{"compound": "molybdenum phosphide (MoP)", "space_group": "P-6m2, No. 187", "system": "freestanding (0001) thin film (t = 1.11 nm), 7 atomic layers, Mo-terminated on both sides, ordered F adlayer of 5.5 atoms/nm² on the top surface", "method": "r2SCAN meta-GGA", "remark": "magnetic here, unlike the bulk, perhaps spuriously; functionals differ widely on its moments", "largest atomic magnetic moment [μB]": 0.42, "lowest atomic magnetic moment (negative if opposed to the largest) [μB]": -0.02, "net sum of the atomic magnetic moments (per 15-atom cell) [μB]": 0.60}
{"compound": "titanium nitride (TiN)", "space_group": "Fm-3m, No. 225", "system": "freestanding (100) thin film (t = 0.21 nm), thickness of 1 atomic plane", "method": "r2SCAN meta-GGA", "remark": "magnetic here, unlike the bulk, perhaps spuriously; another spin state competes", "largest atomic magnetic moment [μB]": 0.80, "lowest atomic magnetic moment (negative if opposed to the largest) [μB]": -0.09, "net sum of the atomic magnetic moments (per 2-atom cell) [μB]": 0.71}
{"compound": "CoAl", "space_group": "Pm-3m", "system": "free-standing 0.85 nm diameter [110] nanowire, 20 atoms per repeat, as Al10Co10", "method": "r2SCAN on rescaled PBEsol geometries", "largest atomic magnetic moment [μB]": 1.66, "lowest atomic magnetic moment (negative if opposed to the largest) [μB]": -1.65, "net sum of the atomic magnetic moments (per 20-atom cell) [μB]": 2.04}
{"compound": "tantalum arsenide (TaAs)", "space_group": "I41md, No. 109", "system": "suspended 0.43 nm diameter [110]-oriented nanowire, 4-atom Ta2As2 repeat unit", "method": "PBEsol on rescaled r2SCAN geometries", "largest atomic magnetic moment [μB]": 0.63, "lowest atomic magnetic moment (negative if opposed to the largest) [μB]": -0.63, "net sum of the atomic magnetic moments (per 4-atom cell) [μB]": 0.00}
{"compound": "Rh", "space_group": "Fm-3m, No. 225", "system": "freestanding (111) thin film (t = 1.76 nm), 8-layer slab", "method": "RPBE on rescaled r2SCAN geometries", "remark": "the relaxation wasn't fully converged; functionals differ widely on its moments", "largest atomic magnetic moment [μB]": 0.00}
{"compound": "vanadium silicide (VSi2)", "space_group": "P6222, No. 180", "system": "freestanding (0001) thin film (t = 0.84 nm), 4-layer slab", "method": "r2SCAN meta-GGA", "remark": "magnetic here, unlike the bulk, perhaps spuriously", "largest atomic magnetic moment [μB]": 1.39, "lowest atomic magnetic moment (negative if opposed to the largest) [μB]": -0.02, "net sum of the atomic magnetic moments (per 12-atom cell) [μB]": 3.04}
{"compound": "NbAs", "space_group": "I41md", "system": "free-standing 1.25 nm diameter [100] nanowire, 24 atoms per repeat, as Nb12As12", "method": "RPBE on rescaled r2SCAN geometries", "remark": "partly reconstructed from the ideal cut; functionals differ widely on its moments; its moments gain little, and may vanish with more k-points", "largest atomic magnetic moment [μB]": 0.00}
{"compound": "Os", "space_group": "P63/mmc", "system": "free-standing 0.96 nm diameter [2-1-10] nanowire, 14 atoms per repeat", "method": "r2SCAN meta-GGA", "remark": "magnetic here, unlike the bulk, perhaps spuriously; functionals differ widely on its moments; another spin state competes", "largest atomic magnetic moment [μB]": 0.21, "lowest atomic magnetic moment (negative if opposed to the largest) [μB]": 0.00, "net sum of the atomic magnetic moments (per 14-atom cell) [μB]": 0.68}
{"compound": "niobium phosphide (NbP)", "space_group": "I41md, No. 109", "system": "freestanding (100) thin film (t = 0.5 nm), 3-layer slab", "method": "RPBE on rescaled r2SCAN geometries", "remark": "functionals differ widely on its moments", "largest atomic magnetic moment [μB]": 0.35, "lowest atomic magnetic moment (negative if opposed to the largest) [μB]": -0.04, "net sum of the atomic magnetic moments (per 12-atom cell) [μB]": 0.65}
{"compound": "Ru-Al compound RuAl", "space_group": "Pm-3m, No. 221", "system": "suspended 0.81 nm diameter [111]-oriented nanowire, 20-atom Al10Ru10 repeat unit", "method": "PBEsol on rescaled r2SCAN geometries", "remark": "functionals differ widely on its moments", "largest atomic magnetic moment [μB]": 0.00}
{"compound": "aluminum nitride (AlN)", "space_group": "P63mc, No. 186", "system": "(10-10) cleavage with H occupying interstitial sites on the fracture plane, wurtzite phase, H areal density 3.24 nm⁻², i.e. 1 per 2 in-plane primitive cells, no net charge, cleavage between atomic layers separated by 1.79 Å, mixed Al/N termination on each side", "method": "r2SCAN meta-GGA", "largest atomic magnetic moment (rigidly separated, far apart) [μB]": 0.19}
{"compound": "Co", "space_group": "P63/mmc, No. 194", "system": "suspended 0.85 nm diameter [0001]-oriented nanowire, 22 atoms per period", "method": "r2SCAN on rescaled PBEsol geometries", "largest atomic magnetic moment [μB]": 2.03, "lowest atomic magnetic moment (negative if opposed to the largest) [μB]": 1.82, "net sum of the atomic magnetic moments (per 22-atom cell) [μB]": 42.56}